According to full matrix elements in PBEsol, on HSE06's bands, copper aluminum disulfide [Pna2_1, No. 33] has an electron mobility from full matrix elements of 710 cm²/(V s).